Simulation summary

Q: What does RPBE//r2SCAN+rVV10 give for the removal of one surface atom as MoF6(g) on monolayer MoS2, after adsorbing 5.7 F per nm² (1.40 nm² cell) (remark: not checked against measurements; a rebuilt layer, which a real surface needn't reach; an upper bound; its electronic state is in doubt)?
A: The removal energy of the most easily removed site found, with surface species providing any ligands is -1.67 eV.

Task: estimate the PBEsol at r2SCAN's lattice result for the C-W pair (C_O–W_In) in cubic indium oxide (charge +3, C1 symmetry, local vibrational mode: the highest of 2 found about its light atoms, mainly a stretch of W-C) (remark: its lab check passed, but had no case like this).
Answer: harmonic vibrational frequency 897 1/cm

Q: What does rev-vdW-DF2//r2SCAN+rVV10 give for the reaction O-H* + Mo(cht)(CO)3 → O-Mo(CO)3(cht·H)* (Mo(cht)(CO)3 = tricarbonyl(cycloheptatriene)molybdenum) on amorphous SiO2 with 4.1 OH per nm² (1.45 nm² cell) (remark: r2SCAN+rVV10 missed its lab check on barriers; a lower path may exist; one patch of a glass that a learned potential made; the slab has a lower form)?
A: The ΔE‡ (from the adsorbed state) is 1.09 eV and the transition-state energy relative to the separated reactants is 0.05 eV.

Task: estimate the hybrid DFT (HSE06) result for an In-on-As antisite defect (In_As) in CuAu-I ordered GaInAs2 (P-4m2) (net magnetization 1 μB (q = +1), 0 μB (q = 0)) (remark: such barriers missed their lab check, and real ones can be far lower).
Answer: ΔE_b for electron capture, q = +1 (classical, from potential energy curves along the configuration coordinate) 0.04 eV, activation barrier for capture of an electron at charge +1, Marcus model 0.06 eV, E_b,p (classical, CC diagram, q = 0 before capture) 0.00 eV and hole capture barrier from Marcus theory (initial charge state 0) 0.00 eV

Q: What does transition-state theory on optB88-vdW//r2SCAN+rVV10 give for the reaction [C5H7O2]* + HfCpCl3 → Cl* + [C5H7O2]Hf(C5H5)Cl2* (HfCpCl3 = trichloro(cyclopentadienyl)hafnium) at a full inhibitor layer of acetylacetone (enol) (bound by Hacac → C5H7O2* + ½ H2; 2.7 per nm²) on bare Cu(111) (1.48 nm² cell, gas at 10 Pa) (remark: not checked against measurements; a product has no bond to the surface, and might desorb; from a constrained structure, not a true saddle; the top may be a constrained point on the way into the layer; with estimated vibrations)?
A: The log10(r_net / s⁻¹) per site at 150 °C, competing reactions neglected is -1.5, the log10(r_net / s⁻¹) per site at 250 °C, competing reactions neglected is -1.6 and the log10(r_net / s⁻¹) per site at 350 °C, competing reactions neglected is -1.6.

Q: What does ωB97X-D3(BJ) give for gaseous TeO2(OH)⁻ (singlet, anion of: hydroxodioxotellurium)?
A: The Hirshfeld charge on Te is 0.42 e, the Hirshfeld charge on each terminal O atom bonded to the central Te is -0.57 e and the Hirshfeld charge of the hydroxo ligand is -0.27 e.

Task: estimate the HSE06 on r2SCAN geometries result for an O atom (bonded to 1 In, 1 Ga and 1 Zn; 3.58 Å from the defect) at interstitial H (charge +1; as a hydroxyl; nearest metals Zn at 2.5 Å, Zn at 2.5 Å, In at 2.6 Å, In at 2.8 Å and In at 3.1 Å) in a-InGaZnO4 (remark: such values missed their lab check; a learned potential made the glass; includes a lasting rearrangement of the glass; the sign means little, as η is near 1).
Answer: nuclear quadrupole coupling constant C_Q of ¹⁷O 5.41 MHz

Task: estimate the ωB97M-V/C-PCM//B3LYP-D4 result for nucleophilic cleavage of the Ge–H bond in GeH(GeH3)2–H (a cluster model for Ge) by the F⁻ anion in aqueous media (no further explicit waters, etchant at 1 mol/L, direct path with no adduct) (remark: this method missed its lab check; no saddle was found, so a constrained structure stands in for it; in ωB97M-V/SMD it lies below a neighboring minimum, so is no barrier from that side; with so few waters the separated reactants lie too high, so the etchant seems too reactive).
Answer: Gibbs energy at 25 °C of the activated complex (forming Ge···F, breaking Ge···H) minus that of the isolated reactants 107.0 kJ/mol

Task: estimate the DFT (r2SCAN) result for the Mo adatom on bcc Mo(111) (ideal cut) (remark: this method missed its lab check; this ideal face wouldn't be stable in equilibrium).
Answer: E_m 2.14 eV

Task: estimate the BEEF-vdW on rev-vdW-DF2 geometries result for an ordered monolayer of the phosphonic acid C12H27O3P (R-PO(OH)2 → RPO3* + H2, R = dodecyl) on unmodified ruthenium (0001) (grafting density 4.54 molecules/nm², 2 per simulation cell) (remark: not checked against measurements).
Answer: per-molecule reaction energy ΔE_r (from the uncoated surface and gaseous reactant, ΔE_r < 0 favorable) -2.14 eV and substrate work function before coating 5.23 eV

Q: What does PBEsol + Boltzmann transport with a constant mean free path give for Zn4Pd4La3 (Immm) (structure optimized with r2SCAN, axes chosen so that c > b > a) (remark: the same calculation in r2SCAN missed its lab check)?
A: The ordinary R_H (B ∥ a, B → 0, 295 K) is -2.06 ×10⁻¹⁰ m³/C, the ordinary R_H (B ∥ b, B → 0, 295 K) is -0.044 ×10⁻¹⁰ m³/C, the low-field ordinary Hall coefficient R_H at 295 K for B ∥ c is -1.02 ×10⁻¹⁰ m³/C and the ordinary Hall effect (OHE) coefficient averaged over orientations at 295 K (weak field, negative for electrons) is -1.04 ×10⁻¹⁰ m³/C.

Task: estimate the r2SCAN+rVV10 on rescaled PBEsol geometries result for the S adatom on the (111) surface of nickel (Fm-3m) (S adsorbed at the close-packed B step (triangular microfacet), coordinated to 1 Ni at its base, 2 at its upper edge and 2 in the terrace, one adsorbate every 7.3 Å along the step, unreconstructed stepped (332) with 11.3 Å wide terraces) (remark: not checked against measurements; a single point with large forces left, so relaxing it would change the energy).
Answer: E − E(most stable terrace site) -0.36 eV